DFT results

r2SCAN run on SrCaAu₂As₂ (space group P3̄m1, no. 164) finished: ⟨q_Bader⟩(Sr) = 1.47 e, ⟨q_Bader⟩(Ca) = 1.48 e, ⟨q_Bader⟩(Au) = -0.72 e, ⟨q_Bader⟩(As) = -0.75 e